Calculated properties

We ran r2SCAN on Sr3PtSn3 in C2/m and found that its average Bader volume of Sr is 21.2 Å^3, its average Bader volume of Pt is 32.0 Å^3 and its average Bader volume of Sn is 38.9 Å^3.
We ran r²SCAN+rVV10 on Rb3PbCe2S6 in C2/m and found that its average Bader volume of Rb is 28.0 Å^3, its average Bader volume of Pb is 25.4 Å^3, its average Bader volume of Ce is 19.6 Å^3 and its average Bader volume of S is 33.4 Å^3.
When Ag4AuZn2 in Pbam is calculated with r2SCAN, the average Bader volume of Ag is 17.8 Å^3, the average Bader volume of Au is 21.5 Å^3 and the average Bader volume of Zn is 12.6 Å^3.
When the cobalt nickel silicide CoNi7Si8 in P-1 is calculated with r2SCAN, the average Bader volume of Co is 12.0 Å^3, the average Bader volume of Ni is 12.0 Å^3 and the average Bader volume of Si is 11.7 Å^3.
We ran r²SCAN+rVV10 on C19H16N2O2 in P-1 and found that its average Bader volume of C is 10.2 Å^3, its average Bader volume of H is 6.4 Å^3, its average Bader volume of O is 16.2 Å^3 and its average Bader volume of N is 13.5 Å^3.
We ran r2SCAN on CsCaInO3 in Cmcm and found that its average Bader volume of Cs is 31.4 Å^3, its average Bader volume of Ca is 12.3 Å^3, its average Bader volume of In is 13.3 Å^3 and its average Bader volume of O is 16.2 Å^3.
We ran r²SCAN+rVV10 on the cesium cerium tin selenide CsCeSnSe3 in P21/m and found that its average Bader volume of Cs is 39.2 Å^3, its average Bader volume of Ce is 21.4 Å^3, its average Bader volume of Sn is 25.8 Å^3 and its average Bader volume of Se is 40.3 Å^3.
When the cesium neodymium mercury selenide CsNdHgSe3 in Cmcm is calculated with r²SCAN+rVV10, the average Bader volume of Cs is 37.8 Å^3, the average Bader volume of Nd is 19.7 Å^3, the average Bader volume of Hg is 24.6 Å^3 and the average Bader volume of Se is 36.9 Å^3.